Simulation summary

CCSD(T)//PBE0-D3(BJ) predicts that the gas-phase reaction Zr(iBu)(OMe)3 → ZrH(OMe)3 + Me2C=CH2 (remark: not checked against measurements) has a reaction enthalpy at 298 K of 101.4 kJ/mol. ωB97M(2)//PBE0-D3(BJ) predicts that the gas-phase reaction Al(acac)I2 → Al(CH3C(O)CHC(CH2)O)I2 + H (acac: acetylacetonate) (remark: not checked against measurements) has a reaction enthalpy at 298 K of 396.6 kJ/mol.